Calculated properties

Q: What does r2SCAN on r2SCAN+rVV10 geometries give for a surface Ta atom (bonded to H and 10 Ta; level with the adsorbate-free surface's top heavy atom; one of 2 alike) beside reacted iPrOH (split into C3H7O (on Ta) and H (on Ta)) on bare Ta(110) slab (surface coverage 0.81 nm⁻²) (remark: other products may be lower)?
A: The net Bader charge of the tantalum atom in the ground state is 0.07 e, the Q_Bader of Ta (final state, incl. core-hole charge) is -0.62 e and the spread of the Ta 4f7/2 initial-state shifts across like atoms (highest minus lowest) is 0.05 eV.

Task: estimate the transition-state theory on HSE06//r2SCAN+rVV10 with r2SCAN+rVV10's prefactor result for a single Ni adatom on monolayer h-BN under 3% of biaxial tension (remark: the same calculation in r2SCAN+rVV10 missed its lab check on barriers; it may desorb before it hops).
Answer: Γ_hop per path in the easiest direction at 25 °C 910000 s⁻¹, Γ_hop per path in the easiest direction at 100 °C 1.8e+07 s⁻¹, Γ_hop per path in the easiest direction at 250 °C 5.5e+08 s⁻¹ and Γ_hop per path in the easiest direction at 400 °C 3.6e+09 s⁻¹

Q: What does HISS give for interstitial H near the interface of SiO2 on relaxed Si0.25Ge0.75(001) (depth of 5.7 Å in amorphous SiO2 from interface 2, 1 O neighbor(s) in charge state +1, 1 Si neighbor(s) in charge state -1) (remark: one site in one model; shallow levels aren't counted; its depth differs with its charge)?
A: The preferred charge state in the p-type limit (Fermi level at the Si0.25Ge0.75 VBM) is 1 e and the charge state with the lowest formation energy for E_F at the CBM of Si0.25Ge0.75 is -1 e.

Task: estimate the RPBE on rescaled r2SCAN geometries result for a free-standing 2.99 nm thick (10-10) film of Pt2Al3 (space group P-3m1) (25 atomic layers, both faces Al-terminated, 300 K, current along [0001]) (remark: not checked against measurements).
Answer: G_ball/W (ΔE_F = -0.2 eV) 12.0 G₀/nm, G_ball/W (ΔE_F = -0.1 eV) 10.8 G₀/nm, G_ball/W (ΔE_F = +0.1 eV) 9.60 G₀/nm and G_ball/W (ΔE_F = +0.2 eV) 9.39 G₀/nm